Calculated properties

Compound & Theory & Remark & Change in diffusion activation energy from bulk to boundary (direction of lowest activation energy) [eV] & Difference between grain-boundary and bulk activation energies plus segregation energy (lowest-barrier direction) [eV] \\
\hline
rhenium grain boundary diffusion in fcc iridium at the Σ9 (221)[1$\bar{1}$0] symmetric tilt GB & r2SCAN & this method missed its lab check; not relaxed in its magnetic state & -1.51 & -1.64 \\
V diffusion along the Σ7 (21-30)[0001] symmetric tilt grain boundary in hcp Ru & RPBE & the same calculation in r2SCAN missed its lab check; may depend on the cell's width & -2.54 & -2.95 \\